CdSb2Se2S2 in C2/m | r²SCAN+D4 | elastic shear modulus: 9 GPa | Young's modulus: 23 GPa
NaPS₂ in No. 9 | r²SCAN+rVV10 | elastic shear modulus: 10 GPa | Young's modulus: 25 GPa
Ga₆LiSi in No. 36 | r²SCAN+rVV10 | elastic shear modulus: 39 GPa | Young's modulus: 96 GPa
thallium metaborate in No. 167 | r²SCAN | elastic shear modulus: 8 GPa | Young's modulus: 23 GPa
Bi₂Ta₆O in No. 115 | r²SCAN+rVV10 | elastic shear modulus: 55 GPa | Young's modulus: 150 GPa
Ir₃Pt₂Tl₂KTe₁₀ in No. 12 | r²SCAN | elastic shear modulus: 19 GPa | Young's modulus: 49 GPa
Mo₇CrTe₁₆ in No. 187 | r²SCAN+rVV10 | elastic shear modulus: 27 GPa | Young's modulus: 66 GPa
TiZr₃Hf₅ in No. 189 | r²SCAN | elastic shear modulus: 62 GPa | Young's modulus: 156 GPa